| formula | symmetry | method | result |
|---|---|---|---|
| orthorhombic Ag6Zn5Ga | No. 65 | DFT (r2SCAN) | colour CIELAB (L*) 85; colour CIELAB (a*) 2; colour CIELAB (b*) 1; colour CIELAB (C*) 2 |
| tetragonal Ti2Pd2Au2InAl | No. 115 | DFT (r2SCAN) | permittivity at 633 nm (ε1) 3.8; permittivity at 633 nm (ε2) 12 |
| triclinic KNaS2O7 | No. 2 | hybrid DFT (HSE06) | calculated least direct gap 7.57 eV; calculated band gap with spin-orbit coupling 7.51 eV |
| triclinic C10H10Cl3MnN2O | No. 2 | r2SCAN+rVV10 | energy above hull 205 meV/atom; cohesive energy 4.81 eV/atom; density 1.86 g/cm³ |